DFT results

Task: estimate the r2SCAN+rVV10 result for InFr₂Br₅ in I4mm.
Answer: volume 41.2 Å³ per atom

Task: estimate the DFT-r2SCAN result for PaNa₅O₅ in C2/m.
Answer: volume 14.5 Å³ per atom

Task: estimate the DFT-r2SCAN result for AlZnRh₂ in Fm-3m.
Answer: volume 13.2 Å³ per atom

Task: estimate the r2SCAN+U result for LaBiZnFeO6 in Pc.
Answer: volume 13.6 Å³ per atom

Q: What does r2SCAN+rVV10 give for MnBiSe₂Br in Pnma?
A: The volume is 25.5 Å³ per atom.

Q: What does r2SCAN+rVV10 give for Y₂CaSe₄ in P2/m?
A: The volume is 28.0 Å³ per atom.

Task: estimate the DFT-r2SCAN result for Ti₆KS₈ in P-3.
Answer: volume 17.8 Å³ per atom

Task: estimate the DFT-r2SCAN result for AlAg₂Ca in R-3m.
Answer: volume 22.1 Å³ per atom

Task: estimate the r2SCAN+rVV10 result for Ba2NiRhBi4 in Amm2.
Answer: volume 29.0 Å³ per atom

Q: What does DFT-r2SCAN give for Ga₄Ag₃Mg₄ in C2/m?
A: The volume is 18.1 Å³ per atom.

Q: What does DFT-r2SCAN give for Zr₅Si₃N in P6₃/mcm?
A: The volume is 16.9 Å³ per atom.

Q: What does DFT-r2SCAN give for Sc8Ge3PSe4 in R-3m?
A: The volume is 20.6 Å³ per atom.

Task: estimate the DFT-r2SCAN result for ScAgSrSe₃ in C2/m.
Answer: volume 24.6 Å³ per atom

Q: What does DFT-r2SCAN give for Cu₂Sc₇Te₂ in Imm2?
A: The volume is 22.1 Å³ per atom.

Task: estimate the DFT-r2SCAN result for Ra2SrTeO6 in Fm-3m.
Answer: volume 16.4 Å³ per atom

Task: estimate the r2SCAN+U result for V₁₁AlSr₂O₂₂ in Amm2.
Answer: volume 10.6 Å³ per atom